At the r2SCAN-D4//ωB97X-D3(BJ) level, the gas-phase dissociative ionization e⁻ + Ta(tBu)Cl4 → TaCl4⁺ + tBu + 2 e⁻ (remark: not checked against measurements) shows a thermochemical threshold energy at 0 K of 8.75 eV.

According to DFT (LDA), CaZrO3 in its perovskite form (stress-free, space group Pnma, pseudocubic axes a ≤ b ≤ c) (remark: not checked against measurements) has a mean bond angle at the anions that join octahedra of 144.0 degrees and a largest deviation of a cell angle from 90° of 2.1 degrees.

According to PBEsol + defect scattering theory, oxygen displaced off-center from the gold lattice site in monoclinic AlAu (space group P21/m) (the 2e Au site whose nearest neighbor is Al at 2.61 Å, cell with β = 92°) (remark: not checked against measurements) has a residual resistivity in the dilute limit (averaged over directions) of 17.5 μΩ cm per at.%.

At the r2SCAN+rVV10 level, an O vacancy with added 2 H near the interface of amorphous HfO2 on monolayer WSe2 (2.0 Å into the amorphous HfO2 from interface 1) (remark: one site in one model; this method missed its lab check) shows a O-H bond length (charge state +2) of 0.974 Å, a harmonic O-H stretch wavenumber (charge state +2) of 3521 cm-1, an anharmonic O-H stretch wavenumber (charge state +2) of 3245 cm-1, a harmonic O-D stretch wavenumber (charge state +2) of 2563 cm-1 and an anharmonic O-D stretch wavenumber (charge state +2) of 2418 cm-1.

According to DFT-HSE06, zinc-site platinum (Pt_Zn) in rhombohedral indium gallium zinc oxide (ZnInGaO4) (space group R3m) has a zero phonon line (electron capture at charge +2) of 1.81 eV, a relaxation energy (electron capture at charge +2) of 1.05 eV, a mean phonon energy (electron capture at charge +2) of 65 meV, a lower bound on the Huang Rhys factor (electron capture at charge +2) of 16.1, a classical barrier to nonradiative capture (electron capture at charge +2) of 0.14 eV and an emission peak if radiative (electron capture at charge +2) of 0.76 eV.

At the ωB97M-V/SMD//B3LYP-D4 level, HF-promoted aqueous Si–Br hydrolysis in Si(SiH3)3–Br (a model cluster for Si after halogen etching) (3 further explicit waters, etchant at 1 mol/L, associative path) (remark: this method missed its lab check; no saddle was found, so a constrained structure stands in for it) shows an electronic energy of the first transition state relative to the separated reactants (Si-O forms) of -13.7 kJ/mol.

According to DFT-r2SCAN, a Ga atom (bonded to 4 O at 1.81 to 1.89 Å) in amorphous In-Ga mixed oxide with a molar In-to-Ga ratio of 1:5 (defect-free, quenched sample 1) (remark: such values missed their lab check; a learned potential made the glass) has a quadrupole coupling C_Q of ⁷¹Ga of 23.6 MHz and a field-gradient asymmetry η of 0.67.

According to DFT-r2SCAN, substitutional aluminum (Al_Ta) in body-centered cubic tantalum (remark: the same calculation in PBEsol missed its lab check) has an isotropic principal value of the elastic dipole (positive if it expands the crystal) of -2.6 eV.

According to scalar-relativistic PBE0, an isolated pair of neutral Ca and Sn atoms (lowest electronic state found, classical scattering by the repulsive part of the potential, by centre-of-mass energy) (remark: not checked against measurements) has a momentum-transfer cross section (at 100 eV) of 4.70 Å², a momentum-transfer cross section (at 300 eV) of 2.76 Å², a momentum-transfer cross section (at 1000 eV) of 1.42 Å² and a momentum-transfer cross section (at 3000 eV) of 0.707 Å².

According to RPBE on rescaled r2SCAN geometries, N trapped at a vacancy of Si in NiSi (space group Pnma) (N next to 2 Si and 2 Ni, one Ni atom moved from its own site to a site of Si, including the vacancy's formation, N taken from N2 gas, removed Si referred to the pure element) (remark: not checked against measurements) has a solution energy (without zero-point energy) of 3.12 eV and a solution energy (with zero-point energy from r2SCAN) of 3.16 eV.

According to ωB97M-V/SMD//B3LYP-D4, the aqueous cleavage of the Al-O bond of Al(OH)2(H2O)-OSi(OH)3 (a cluster model of a silicate of Al) by HF2⁻ (3 further explicit waters, etchant at 1 mol/L, a path on which the metal first binds the new group) (remark: this method missed its lab check; includes the metal's uptake of water; the metal may hold too few waters; forms with a further bridge, which can be much lower, were left out) has a Gibbs energy of the third intermediate relative to the separated reactants (with the bond whole and a new group other than water on the metal, 25 °C) of -46.1 kJ/mol and a Gibbs energy of the product complex relative to the separated reactants (25 °C) of -64.7 kJ/mol.

According to ωB97X-D3(BJ), the gas-phase oxidative-addition pathway from RhCl3 + SiH4 to RhH(SiH3)Cl3 (remark: a ground state's spin is unsure; a species has a lower, rearranged form; the bond is only partly broken in the product) has a Si-H distance (broken bond, in the product) of 1.88 Å, a Si-H Mayer bond order (broken bond, in the product) of 0.29, a Rh-Si distance (new bond in the product) of 2.21 Å, a Rh-Si Mayer bond order (new bond in the product) of 0.86, a Rh-H distance (new bond in the product) of 1.54 Å and a Rh-H Mayer bond order (new bond in the product) of 0.64.

At the ωB97M-V//r2SCAN+rVV10 level, Zn(acac)2 adsorbed on α-cristobalite SiO2(101) with 4.9 single silanols per nm² (coverage 0.61 per nm², intact) (remark: the same calculation in r2SCAN+rVV10 missed its lab check) shows an adsorption energy (negative if bound) of -1.31 eV.

At the scalar-relativistic r2SCAN level, the Rh–Hf pair (neutral atoms, isolated) (lowest electronic state found, spin-unrestricted) shows an expectation value of S² (0.8 Å apart) of 3.75, an expectation value of S² (0.9 Å apart) of 1.00, an expectation value of S² (1 Å apart) of 0.86, an expectation value of S² (1.1 Å apart) of 0.86, an expectation value of S² (1.2 Å apart) of 0.96 and an expectation value of S² (1.3 Å apart) of 0.76.

According to harmonic transition-state theory on RPBE//rev-vdW-DF2, the reaction CH3CHCH* → CH3CHC* + H* on Al-terminated Al3Ti(110) has a log10 of the forward rate constant in s⁻¹ (200 °C) of 9.6, a log10 of the forward rate constant in s⁻¹ (300 °C) of 10.2, a log10 of the forward rate constant in s⁻¹ (400 °C) of 10.7 and a log10 of the backward rate constant in s⁻¹ (300 °C, per site at unit coverages) of 12.0.

According to PBEsol ΔSCF on r2SCAN+rVV10 geometries, an N atom (bonded to 2 C) of intact adsorbed 1,2,4-triazole on hydroxylated m-HfO2(-111) with terminal and bridging OH coverages of 2.3 and 2.3 nm⁻² (coverage 0.76 per nm²) (remark: not checked against measurements) has a core-level N 1s binding-energy shift (relative to N bonded to 2 C in gaseous triazole) of -0.70 eV.

According to one-shot HSE06 on r2SCAN+rVV10 orbitals and geometries, a free-standing (111) film of 3 cation layers cut from polar orthorhombic (Pca21) Hf0.5Zr0.5O2 (polar axis c, Hf and Zr in alternate planes, bare) (remark: not checked against measurements; the k-mesh can miss a band edge) has an electron affinity (from the bulk band edge, polarization's positive face) of 1.90 eV and an electron affinity (from the bulk band edge, polarization's negative face) of 2.78 eV.

According to HISS, interstitial C at the interfaces of SiO2 with both polar surfaces of 4H-SiC (4.2 Å into the 4H-SiC from interface 1, the Si face, (0001), of 4H-SiC against SiO2, bonded to 1 C + 2 Si at charge +2, bonded to 1 C + 3 Si at charge -2) (remark: one site in one model; a lower state of another sort isn't counted; the same calculation in HSE06 missed its lab check) has an effective correlation energy U (charge +1) of 0.82 eV.

According to r2SCAN+rVV10//rev-vdW-DF2, the reaction Rh(acac)(cod)* + O* → Rh(cyclo[CH2CH2CHCHCH2CHCHCH])(acac)* + OH* on Rh(211) (acac: acetylacetonate, cod: 1,5-cyclooctadiene) (remark: this method puts whole depositions too far uphill; the slab's lower magnetic state isn't used) has a reaction energy (each species adsorbed separately) of -1.58 eV.

According to ωB97X-D3(BJ), gaseous AlEt⁺ (doublet, cation of: ethylaluminium) has a Al-C distance (center to ligand) of 2.033 Å.

At the B2GP-PLYP-D3(BJ)//ωB97X-D3(BJ) level, gaseous ZnBr2 (name: zinc dibromide) shows a vertical ionization energy of 10.66 eV.

At the rev-vdW-DF2 level, the reaction CoCp(CO)* → Co(Cp)* + CO* on Al/Co-terminated CoAl(110) (remark: this method missed its lab check) shows an activation barrier from the adsorbed reactant of 0.22 eV.

At the PBEsol on r2SCAN+rVV10 geometries level, an unsupported 8-cation-layer slab model of the (01-12) surface of α-Al2O3 (corundum, R-3c) (indexed on a 4.8 × 4.8 × 13.0 Å cell, with 2 H2O taken up on each face per 24 Å² cell) (remark: not checked against measurements; sensitive to the arrangement of H) shows a magnitude of the difference between its faces' vacuum levels of 0.01 eV.

At the DFT-HSE06 level, the sulfur–chlorine complex (S_Si–Cl_i) in diamond cubic silicon (charge 0, spin 1/2, about Cs symmetry, nucleus: Si with 4 Si at 2.35 to 2.36 Å, 5.57 Å from the atom with the most spin) (remark: the isotropic part lacks core polarization) shows an isotropic ²⁹Si hyperfine coupling a of -39.7 MHz and an axial ²⁹Si hyperfine coupling b (A∥ = a + 2b) of -2.03 MHz.